Calculated properties

We ran ωB97M-V//ωB97X-D3(BJ) on the gas-phase protolysis Nb((CH3)3CN)(N(CH3)2)3 + CH3OH → Nb((CH3)3CN)(N(CH3)2)2(CH3O) + HN(CH3)2 (remark: this method missed its lab check on transition metals' reaction enthalpies) and found that its ΔHr(T = 298 K) is -57.4 kJ/mol, its reaction Gibbs energy ΔrG at 100 °C and 1 bar is -64.7 kJ/mol, its reaction Gibbs energy ΔrG at 200 °C and 1 bar is -66.0 kJ/mol, its reaction Gibbs energy ΔrG at 300 °C and 1 bar is -67.2 kJ/mol and its reaction Gibbs energy ΔrG at 400 °C and 1 bar is -68.3 kJ/mol. We ran ωB97M-V/C-PCM//B3LYP-D4 on the oxidation of the Si–H bond in the SiGe cluster model Si(GeH3)3–H by H2SO5 in aqueous solution (1 mol dm⁻³ preassociated etchant, 3 further water molecules treated explicitly, oxidation in one elementary step) (remark: this method missed its lab check; B3LYP-D4 and ωB97M-V disagree, so the saddle may be misplaced; probably too high, as this functional overestimates saddles with a long O-O bond) and found that its overall free-energy barrier ΔG‡ (25 °C, largest climb from the reactants or any earlier minimum) is 155.4 kJ/mol and its log10(k_Eyring/s⁻¹) per bond at 25 °C with 1 mol/L pre-associated etchant is -14.4. When the aqueous conversion of [Fe(C10H12N2O8)]²⁻ (distorted octahedral, quintet, ligand bound by 2 amine N and 4 carboxyl O) to [Fe(C10H12N2O8)(H2O)]²⁻ (octahedral, quintet, ligand bound by 2 amine N and 3 carboxyl O) (balanced by liquid water; ligand, in any protonation state: ethylenediaminetetraacetate) is calculated with ωB97M-V/SMD//B3LYP-D4 with no outer waters (remark: not checked against measurements), the standard Gibbs energy change (ΔG°, 25 °C) is 19.5 kJ/mol. When one additional F atom incorporated in an amorphous Ti35Si22N43 matrix (ground-state site, average across supercells) is calculated with r²SCAN (remark: a most stable site has a host atom moved to another place, and a lower one may have been missed; a learned potential made the glass), the nearest-neighbour count of F is 2.7. When CHCHCHCHCHCO on Rh(100) is calculated with rev-vdW-DF2, the nearest surface Rh distance from adsorbate C is 1.98 Å, the nearest surface Rh distance from adsorbate H is 1.92 Å, the nearest surface Rh distance from adsorbate O is 2.17 Å, the longest C-C bond length in the adsorbate is 1.46 Å, the C–H bond distance in the adsorbate is 1.15 Å and the C–O bond distance in the adsorbate is 1.34 Å. When dissolved Rh in ZrN (Fm-3m) (rich limits set by the pure elements or spontaneous vacancies, ignoring other compounds) is calculated with r²SCAN (remark: not checked against measurements), the activation energy for interstitial diffusion at equilibrium under Zr-rich conditions, referenced to the most stable site is 5.92 eV and the activation energy for interstitial diffusion at equilibrium under N-rich conditions, referenced to the most stable site is 6.63 eV. When the gas-phase abstraction reaction of O atoms with Zn(C2H5)2 to give Zn(CH3CH)(C2H5) and OH is calculated with CCSD(T)//ωB97X-D3(BJ) (remark: the same calculation in ωB97M-V missed its lab check on activation energies; the saddle lies below the separated products; its basis overbinds saddles with such heavy atoms, so the barrier is probably too low), the activation enthalpy at 298 K relative to the separated reactants on the triplet surface is -85.3 kJ/mol. When the Hf-Hf pair (Hf_Al–Hf_Al) in corundum (alumina) (charge 0, spin 1, about Ci symmetry, nucleus: Al with 6 O at 1.77 to 2.03 Å, 3.32 Å from the atom with the most spin, mean of 2 alike) is calculated with DD-PBE0 on HSE06 geometries (remark: the ground state is unsure), the aluminum-27 nuclear quadrupole coupling eQV_zz/h is -8.05 MHz and the net unpaired spin inside the atomic Voronoi polyhedron is 0.006 electrons. When the etch reaction LaCl3(s) + 2 NMe3(g) → LaCl3(NMe3)2(g) of LaCl3 in its bulk form (P63/m) is calculated with RPBE//r2SCAN+rVV10 (remark: only r2SCAN+rVV10 has a lab check's verdict), the overall ΔE per removed atom is -0.13 eV. We ran rev-vdW-DF2 on an ordered monolayer of the carboxylic acid C3H6O2 (R-COOH → RCOO* + H*, R = ethyl, H* on a surface anion) on pristine (110) surface of rutile SnO2 (molecules packed at 4.66 per nm², 2 to a cell) (remark: this kind of calculation missed its lab check; sensitive to the slab's thickness; not every molecule is bonded to the surface; protons moved, so the layer isn't quite the equation's product) and found that its molecular layer thickness, taken as the vertical distance from the uncoated surface's top atom to the layer's top atom, H not counted is 4.2 Å. We ran ωB97M-V with measured sublimation enthalpies and rev-vdW-DF2's formation energy of the solid on the reaction 5 TiI4(g) + 23 SiCl4(g) + 16 H2(g) → Ti5Si3(s) + 20 SiCl3I(g) + 32 HCl(g) (remark: this method missed its lab check) and found that its reaction enthalpy at 298 K is 22.43 eV. We ran HISS on one F atom replacing one O atom in amorphous Ga-Zn oxide (Ga:Zn atomic ratio 5:1) (remark: a learned potential made the glass; not checked against measurements; a lower hop is often missed; one hop doesn't show how mobile it is) and found that its σ_site of the lowest single-jump barrier for F migration, charge +1 is 0.65 eV. We ran PBEsol on HSE06 geometries on a vanadium-for-Ge substitution in tetragonal germanium dioxide (charge -1, spin 1, about D2h symmetry, nucleus: O with 2 Ge at 1.84 to 1.85 Å and 1 V at 1.97 Å, 1.97 Å from the atom with the most spin, mean of 4 alike) and found that its isotropic ¹⁷O HFCC is 3.89 MHz, its ¹⁷O anisotropic HFCC A_aniso (A∥ = A_iso + 2A_aniso) is -1.08 MHz and its net unpaired spin inside the atomic Voronoi polyhedron is 0.030 electrons. When a surface Zn atom (bonded to 3 O, and to F of the adsorbate; 1.0 Å below the adsorbate-free surface's top heavy atom; one of 3 alike) beside reacted MoF6 (split into F5MoO (with O from the slab, on Zn) and F (on Zn)) on clean wz-ZnO(10-10) surface (at a coverage of 0.75/nm²) is calculated with r2SCAN on r2SCAN+rVV10 geometries (remark: other products may be lower), the ground-state partial charge on Zn from Bader analysis is 1.30 e, the final-state Bader charge of Zn, including the core-hole charge is 1.90 e and the full span of initial-state Zn 2p3/2 XPS shifts within the set of like atoms (highest − lowest) is 0.43 eV. When the recoil ejection of Br from the surface of aminated monoclinic HfO2(001), with 3.8 bridging NH2 and 3.8 bridging OH per nm², then modified (NH2 replaced by Br: 0.9 per nm²) (kick along the outward normal to the Br atom, which has 1 Br-Hf bond to the surface and lies 0.19 Å below the highest atom, 1.06 nm² cell at 0 K) is calculated with r2SCAN molecular dynamics (remark: not checked against measurements; it probably comes clear as an ion, and the cost of making it neutral is counted), the outward E_kin of Br after escape (estimate for 5.912 eV recoil) is 0.09 eV. We ran HSE06 + a hydrogenic model with r2SCAN's band mass on a Be-for-Bi substitution (Be_Bi) in Bi1 Sb1 Te3 (P2/m, No. 10) (atomically ordered alloy) (remark: an unsure finite-size correction; spin-orbit coupling matters here, and is left out; this method missed its lab check) and found that its (-/0) level relative to the valence band maximum is 0.00 eV and its (-/0) level's depth below the conduction band minimum is 0.63 eV.